At the SevenNet-0 (machine-learned potential) level, HfVO4 (R-3m) (remark: without LO-TO splitting) shows a highest-frequency Γ mode without LO–TO splitting of 606 cm^-1.
At the CHGNet 0.3.0+D3(BJ) (machine-learned potential) level, B3 MgTe (remark: without LO-TO splitting) shows a highest-frequency Γ mode without LO–TO splitting of 163 cm^-1. Experiment gives MgTe (phase not stated) a zone-centre TO phonon of 235 cm⁻¹ (300 K, Raman spectroscopy).
At the MACE-MPA-0 (machine-learned potential) level, Al3NPAs (P3m1) (+2% biaxial strain in the (0001) plane, other dimensions held) (remark: without LO-TO splitting) shows a highest-frequency Γ mode without LO–TO splitting of 640 cm^-1.
At the DFT (PBEsol) level, Hf3ZrO8 (P-42m) (-1% uniaxial strain along [001]) (remark: without LO-TO splitting) shows a highest-frequency Γ mode without LO–TO splitting of 710 cm^-1.
According to Tersoff (force field), Si3C (P-4m2) (remark: without LO-TO splitting) has a highest-frequency Γ mode without LO–TO splitting of 870 cm^-1.
According to DFT (PBEsol), LaLuO3 (P3m1) (remark: without LO-TO splitting) has a highest-frequency Γ mode without LO–TO splitting of 528 cm^-1.
At the MACE-MPA-0 (machine-learned potential) level, Zr2CN (P4/mmm) (remark: without LO-TO splitting) shows a highest-frequency Γ mode without LO–TO splitting of 423 cm^-1.
According to MACE-MPA-0 (machine-learned potential), CeLaZn4 (Imm2) (remark: without LO-TO splitting) has a highest-frequency Γ mode without LO–TO splitting of 155 cm^-1.